First-principles data

Calculations on Y2ScAu (space group Imm2, #44) with DFT-PBEsol yield a formation energy of -0.43 eV per atom. Calculations on CaLa2P (space group R-3m, #166) with DFT-r2SCAN yield a formation energy of -0.83 eV per atom.